Calculated properties

With DFT-r2SCAN, we obtain for CdSi2O5 in Pbam a volume per atom of 9.5 Å3/atom. With r2SCAN+U, we obtain for MnAs2O6 in P-31m (remark: without scattering by spins) a r2SCAN+U phonon thermal conductivity in the a direction at 300 K from Boltzmann transport theory of 18.25 W m-1 K-1, a κ_lat,b (300 K, BTE, r²SCAN+U) of 18.25 W m-1 K-1, a r²SCAN+U Boltzmann transport lattice thermal conductivity κ_lat along [001] at 300 K of 6.62 W m-1 K-1, a lattice thermal conductivity along the most conductive direction at 300 K (BTE, r2SCAN+U) of 18.25 W m-1 K-1 and an average lattice thermal conductivity of the isotopically pure crystal at 300 K (BTE, r2SCAN+U) of 14.39 W m-1 K-1. With derived from AMSET without the carriers' screening of phonons (r2SCAN's bands fitted to HSE06's, with spin-orbit coupling), and from the phonons' Boltzmann equation (r2SCAN+rVV10), we obtain for arsenopyrite-type RuSbTe an n-type zT_max at 600 K with κ_lat extrapolated from 300 K of 0.233. Calculations on Sc2TiO5 in Pnma with DD-r2SCANH yield a computed bandgap of 5.48 eV.